Simulation summary

compound; space group; system; functional; remark; result
antipolar orthorhombic (Pbca) ZrO2 with V on 6.25% of the cation sites and N on 3.12% of the anion sites; -; stress-free, one quasi-random Zr30V2O62N2 cell; DFT (LDA); not checked against measurements; "pseudocubic lattice parameter, shortest axis 4.966 Å; intermediate axis length of the pseudocubic unit cell 5.015 Å; longest pseudocubic axis 5.193 Å"
orthorhombic HfO2; Pca21; Si_Hf-O_i complex, charge -1, spin 1/2, about C1 symmetry; hybrid DFT (HSE06); "this charge is never the stable one; the electron may be partly the host's own"; "net spin magnetization summed over all Hf sites -0.02 electrons; net spin magnetization summed over all O sites 1.02 electrons; net spin magnetization summed over all Si sites 0.00 electrons"
4H-SiC; -; Ga_Si-V_C complex, 4H polytype, charge 0, spin 1/2, on the hexagonal site of Si and the quasi-cubic site of C, about Cs symmetry, nucleus: C with 4 Si at 1.88 to 1.91 Å, 1.89 Å from the atom with the most spin; r2SCAN on HSE06 geometries; -; spin-up minus spin-down electron count in the atom's Voronoi cell 0.025 electrons
Mo; Im-3m; H-O pair (interstitial H and interstitial O), 108-site supercell; DFT (r2SCAN); not checked against measurements; binding energy E_b in the most energetically favorable arrangement identified (positive values indicate attraction) 0.183 eV
the aqueous conversion of [Ce(C3H2O4)2(OH)(H2O)2]²⁻ (distorted pentagonal bipyramidal, doublet, ligand bound by 4 carboxyl O) to [Ce(C3H2O4)2(OH)(H2O)]²⁻ (octahedral, doublet, ligand bound by 4 carboxyl O); -; "balanced by liquid water; ligand, in any protonation state: malonate"; ωB97M-V/SMD//B3LYP-D4 with no outer waters; not checked against measurements; standard-state Gibbs free energy change (25 °C) -0.3 kJ/mol
a-InGaZnO (In:Ga:Zn = 1:3:2); -; "In atom (bonded to 6 O; 3.93 Å from the defect) at interstitial H (charge -1; as H on metal; nearest metals Zn at 1.8 Å, In at 2.0 Å, Zn at 2.0 Å, Ga at 3.1 Å and Zn at 3.6 Å)"; LAK on r2SCAN geometries; "such values missed their lab check, which had only other elements; a learned potential made the glass; usually not the lowest form at this charge; includes a lasting rearrangement of the glass"; C_Q (e²qQ/h) of ¹¹⁵In 208 MHz
splitting of adsorbed CH3 into adsorbed CH2 and one hydrogen adatom on Si-terminated NbSi2(10-12) with silicon predeposited at an areal density of 11.7 atoms/nm²; -; 1.53 nm² cell; RPBE//rev-vdW-DF2; the layer has a lower arrangement that the search missed; "activation barrier relative to the adsorbed reactant 1.82 eV; reverse barrier height, E_b,rev, from products at infinite separation on the surface 1.89 eV; TS energy shift, covered minus clean surface, gas-referenced 0.59 eV"
a-InGaZnO (In:Ga:Zn = 3:2:1); -; O atom (bonded to 1 In and 2 Ga at 1.86 to 2.21 Å), defect-free, quenched sample 4; DFT (r2SCAN); "such values missed their lab check; a learned potential made the glass"; "C_Q(¹⁷O) 5.17 MHz; η_Q 0.25"